Computed values

InGaZnO4 (amorphous, low density, 4.75 g/cm³), O atom (bonded to 3 Zn at 1.84 to 1.96 Å), non-defective cell, melt-quench realization 6 by LAK on r2SCAN geometries (remark: such values missed their lab check; a learned potential made the glass) => ¹⁷O QCC (C_Q) 4.19 MHz